Calculated properties

## TiS3 (space group Cmcm, #63), +1.5% equibiaxial strain in (010), other strain components zero
DFT (LDA) results
lowest optical-branch frequency at the BZ center (negative for an imaginary mode): 63.64 cm^-1